First-principles data

Formula  Case  Method  Remark  Result
hydroxylated (0001) face of hexagonal wurtzite ZnO with OH in bridging positions at 5.6 groups per nm²  butanethiol adsorbed, 1.08 nm² supercell, gas pressure 10 Pa  transition-state theory on HSE06-D3(BJ)//r2SCAN+rVV10  not checked against measurements; includes a rearrangement of the surface; the polar slab has an unscreened field  lg θeq for molecular adsorption at 250 °C, with no reactions considered -5.2
Hf(NEt2)4 adsorbed on amorphous SiO2 with 4.1 F per nm²  molecularly adsorbed at 0.69 per nm²  r2SCAN+rVV10  one small patch, and a learned potential made the glass; the surface is metastable, as it has a lower form  surface distortion energy 2.76 eV; E(adsorbate in adsorbed geometry) − E(relaxed free adsorbate) 1.15 eV; E_int between the deformed adsorbate and surface -5.19 eV; non-local van der Waals contribution to the adsorption energy -0.92 eV